At the r²SCAN level, Ru at the coincidence interface of Mo(110) with O-terminated α-quartz SiO2(0001) (most stable site, one solute atom per 1.19 nm², matched at 17:6 surface cells, rotated by 4.7°, SiO2 strained by -0.9% and -4.3%) (remark: an idealized interface, with no sites tried inside the SiO2; the partner has distorted) shows a shortest Ru–Mo interatomic distance involving the solute of 2.49 Å, a shortest Ru–O interatomic distance involving the solute of 3.24 Å, a Bader charge of the Ru solute of -0.62 e and a V_Vor(Ru solute) of 16.6 Å3.

According to r²SCAN, Ru at a Σ3(110) twist GB in bcc Mo (most stable solute configuration, Γ = 1/0.84 atoms/nm²) has a shortest Ru–Mo interatomic distance involving the solute of 2.68 Å, a Bader charge of the Ru solute of -0.85 e and a V_Vor(Ru solute) of 15.7 Å3.